DFT results

* ZrSnO4 [P-3m1], P substituting for O (next to 3 Sn), 1 in 16: r2SCAN+rVV10 total magnetic moment per cell 1 μB, largest atomic spin magnetic moment 0.298 μB
* AlO₄ScZn [R3m], substitutional Ag on the Zn site, 1-in-4 replacement: DFT-PBE total magnetic moment per cell 1 μB, largest atomic spin magnetic moment 0.377 μB
* IMnSbSe₂ [C2/m], neutral antisite Mn on the Sb sublattice, periodic cell with 30 atoms: DFT (r2SCAN) total magnetic moment per cell 34 μB, largest atomic spin magnetic moment 4.455 μB
* ordered WSe₁.₅Te₀.₅ [P3m1], substitutional P on the Te site, with 11.1% phosphorus: DFT (LDA) (remark: doubtful) total magnetic moment per cell 0.001 μB, largest atomic spin magnetic moment 0.000 μB
* O₃PbS₃Sb₂ [Cm], neutral Sb vacancy, periodic cell with 27 atoms: DFT-PBEsol total magnetic moment per cell 1 μB, largest atomic spin magnetic moment 0.217 μB
* yttrium orthoniobate [P2/c], substitutional Mo on the Nb site, 1-in-4 replacement: DFT (r2SCAN) total magnetic moment per cell 1 μB, largest atomic spin magnetic moment 0.802 μB
* ordered In₀.₈Al₀.₂P₀.₆As₀.₄ [Cm], neutral antisite In on the As sublattice (site 2 of 2), periodic cell with 30 atoms: DFT (LDA) (remark: doubtful: the moment doesn't fit the electron count, so bands are partly filled on this k-mesh) total magnetic moment per cell 0.667 μB, largest atomic spin magnetic moment 0.166 μB
* CsS₂Sb [P2₁/c], substitutional Cl on the S site (6-fold site), with 6.25% chlorine: PBE+D3(BJ) total magnetic moment per cell 1 μB, largest atomic spin magnetic moment 0.782 μB
* C₂HfSi [P6₃mc], neutral H interstitial defect, biaxial ε_∥ = +0.8%, (0001) plane in the ordered lattice's basis, cell size 32 atoms: DFT-PBE (remark: doubtful) total magnetic moment per cell 0.373 μB, largest atomic spin magnetic moment 0.030 μB
* Hf3GeO8 [P-43m], Y substituting for Hf, 1 in 6: AM05 (remark: doubtful) total magnetic moment per cell 0.002 μB, largest atomic spin magnetic moment 0.000 μB
* dibarium stannate [Pbam], substitutional In on the Sn site, 1-in-4 replacement: B3LYP (remark: doubtful) total magnetic moment per cell 0.500 μB, largest atomic spin magnetic moment 0.132 μB
* InN₃ScY [I4mm], substitutional Ti on the Sc site, 1-in-5 replacement: DFT-PBE (remark: doubtful) total magnetic moment per cell 0.184 μB, largest atomic spin magnetic moment 0.068 μB
* orthorhombic lanthanum dititanate [Cmc2₁], neutral F interstitial defect, periodic cell with 44 atoms: DFT-PBE total magnetic moment per cell 1 μB, largest atomic spin magnetic moment 0.438 μB
* GeN₄Si₂ [Pm], neutral Ge vacancy (site 2 of 2), periodic cell with 28 atoms: PBEsol+D3 total magnetic moment per cell 3.92 μB, largest atomic spin magnetic moment 0.718 μB
* zinc blende aluminium nitride, substitutional Ge on the Al site, 1-in-27 replacement: DFT (LDA) (remark: doubtful) total magnetic moment per cell 0.066 μB, largest atomic spin magnetic moment 0.000 μB
* bismuth tellurium iodide [P6₃mc], substitutional S on the I site, 1-in-8 replacement: PBE+D3(BJ) (remark: doubtful: the moment doesn't fit the electron count, so bands are partly filled on this k-mesh) total magnetic moment per cell 0.889 μB, largest atomic spin magnetic moment 0.161 μB